First-principles data

With DFT (r2SCAN), we obtain for Ca3Ag3SbAs2 (P-62m) an elastic constant (C11) of 108 GPa, an elastic constant (C12) of 33.5 GPa, an elastic constant (C13) of 42.7 GPa, an elastic constant (C33) of 119 GPa and an elastic constant (C44) of 40.7 GPa.
Calculations on Ca₃Mg₂FeC₆O₁₈ (#2) with r2SCAN+U yield an elastic constant (C24) of 5.0 GPa, an elastic constant (C25) of 5.8 GPa, an elastic constant (C26) of 1.9 GPa, an elastic constant (C34) of -2.9 GPa, an elastic constant (C35) of -10.7 GPa and an elastic constant (C36) of 9.6 GPa.
With DFT (r2SCAN), we obtain for AgP₄N₇ (#31) an elastic constant (C44) of 71.7 GPa, an elastic constant (C55) of 65.5 GPa and an elastic constant (C66) of 46.7 GPa.
Calculations on Ga₂BaSe₄ (#97) with r2SCAN+rVV10 yield an elastic constant (C11) of 51.9 GPa, an elastic constant (C12) of 19.8 GPa, an elastic constant (C13) of 18.7 GPa, an elastic constant (C33) of 87.0 GPa, an elastic constant (C44) of 20.7 GPa and an elastic constant (C66) of 15.5 GPa.